SevenNet-l3i5 (machine-learned potential) gives BaTiTe3 in P63/mmc a shear modulus (Hill average) of 7.85 GPa, a Young's modulus (Hill average) of 22.04 GPa, an elastic constant C11 of 56.38 GPa, an elastic constant C12 of 38.64 GPa, an elastic constant C13 of 26.56 GPa and an elastic constant C33 of 51.98 GPa.
MACE-MPA-0 (machine-learned potential) gives Mg3Zn5Te8 in Pm a shear modulus (Hill average) of 17.38 GPa, a Young's modulus (Hill average) of 45.81 GPa, a Poisson's ratio (Hill average) of 0.318, a longitudinal speed of sound in a polycrystal of 3.739 km/s, a transverse speed of sound in a polycrystal of 1.933 km/s and an elastic Debye temperature of 203.6 K.